With EAM (force field), we obtain for rhombohedral Ti<sub>2</sub>PdAl<sub>3</sub> in R-3m, no. 166 (remark: doubtful: it relaxed to a cell whose proportions differ from the given one's by over 8%; without LO-TO splitting) a top optical phonon of 425 cm-1.